First-principles data

| Crystal | Symmetry | System | Functional | Remark | Result | observed |
|---|---|---|---|---|---|---|
| triclinic NbLiO₃ | P1̄, No. 2 | - | DFT-PBEsol | - | lowest optical phonon at the zone centre (negative if imaginary) 101.6 cm⁻¹; mean electronic relative permittivity 4.200; long-wavelength refractive index (mean over directions) 2.049 | NbLiO3 (R3c): electronic permittivity = 4.5 (single crystal, at 1060 nm, square of refractive index at 1.06 um), refractive index = 2.3 (at 488 nm, 298 K) |
| W2SO5 | P4mm | +1% biaxial strain in the (110) plane | PBE0 | - | lowest optical phonon at the zone centre (negative if imaginary) -50.53 cm⁻¹ | - |
| hexagonal SnRh | P6₃/mmc, No. 194 | - | DFT (LDA) | - | lowest optical phonon at the zone centre (negative if imaginary) 148.2 cm⁻¹ | - |
| D022 Ni₃W | - | at 5 GPa | DFT-PBEsol | - | lowest optical phonon at the zone centre (negative if imaginary) 189.6 cm⁻¹ | - |
| MnNi2Zn4 | R-3m | - | DFT-HSE06 | doubtful | lowest optical phonon at the zone centre (negative if imaginary) 87.37 cm⁻¹ | - |
| tetragonal HfZnN₂ | I4̄2d, No. 122 | +1.6% biaxial strain in the (001) plane | DFT-r2SCAN | - | lowest optical phonon at the zone centre (negative if imaginary) 141.6 cm⁻¹; mean electronic relative permittivity 6.239; long-wavelength refractive index (mean over directions) 2.498; birefringence (extraordinary less ordinary index) 0.022 | - |
| hexagonal Al₂Nb | P6/mmm, No. 191 | - | vdW-DF3-opt2 | - | lowest optical phonon at the zone centre (negative if imaginary) 111.0 cm⁻¹ | - |
| monoclinic ordered ZnGa₀.₅Al₀.₅ | C2/m, No. 12 | - | DFT-PBEsol | - | lowest optical phonon at the zone centre (negative if imaginary) 66.17 cm⁻¹ | - |
| Hf2Nb2CN2 | Imm2 | - | DFT-PBEsol | - | lowest optical phonon at the zone centre (negative if imaginary) 127.3 cm⁻¹; electron-phonon coupling constant λ 0.368; electrons' mean free path at 300 K 5.912 nm | - |
| RhAgCu4 | F-43m | - | DFT-HSE06 | - | lowest optical phonon at the zone centre (negative if imaginary) 51.22 cm⁻¹ | - |
| hexagonal AuSrAs | P6₃/mmc, No. 194 | - | PET-OMat-S (machine-learned potential) | - | lowest optical phonon at the zone centre (negative if imaginary) 47.92 cm⁻¹ | - |
| orthorhombic MoV₂NbB₄ | Amm2, No. 38 | - | DFT-PBEsol | - | lowest optical phonon at the zone centre (negative if imaginary) 227.3 cm⁻¹; electron-phonon coupling constant λ 0.298; electrons' mean free path at 300 K 9.109 nm | - |
| In3BAsSb3 | R3m | - | DFT-PBEsol | - | lowest optical phonon at the zone centre (negative if imaginary) 29.11 cm⁻¹ | - |
| tetragonal ordered BeS₀.₅Te₀.₅ | I4̄2d, No. 122 | +2.4% biaxial strain in the (001) plane | DFT-r2SCAN | - | lowest optical phonon at the zone centre (negative if imaginary) 126.5 cm⁻¹; mean electronic relative permittivity 6.122; long-wavelength refractive index (mean over directions) 2.474; birefringence (extraordinary less ordinary index) -0.029 | - |
| hcp Ag | - | +2.25% shear strain between [0001] and [11-20] | HSE12s | - | lowest optical phonon at the zone centre (negative if imaginary) 67.40 cm⁻¹ | - |
| hexagonal LuCsO₂ | P6₃/mmc, No. 194 | - | DFT-r2SCAN | - | lowest optical phonon at the zone centre (negative if imaginary) 47.73 cm⁻¹ | - |